## SnHg4GeSe8 (C2, #5), +2.4% uniaxial strain along [010]
r²SCAN results
ΔE vs. the undeformed cell: 1.339 meV atom⁻¹
σ_uniaxial (tensile > 0): 0.641 GPa